Computed values

At the HSE06 level, Cd2ZnSe3 in P3m1 (-1% uniaxial strain along [0001]) shows a ⟨ε⊥⟩ of 0.301 %.

According to r2SCAN+rVV10, NiAs-type TiAs in P63/mmc (at 2 GPa) has a DOS within ~0.2 eV of EF of 0.739 states/eV per atom and an avg. Fermi velocity vF of 3.238 10⁵ m/s.

At the TPSS level, BaCs2H4 in I4/mmm shows a volume per atom of 30.1 Å3/atom.

According to r2SCAN+D3(BJ), SnHfS4 in P3m1 (-0.75% biaxial strain in the (0001) plane) has an E(ε) − E(0) of 1.500 meV atom⁻¹ and an average in-plane stress (tensile positive) of -1.332 GPa.